Calculations on S at the C position (S<sub>C</sub>) (site 1 of 4) in Si<sub>2</sub>C (Cm) (1 out of 12) with HISS yield a density of states within about 0.4 eV of the Fermi level of 0.019 states/eV per atom.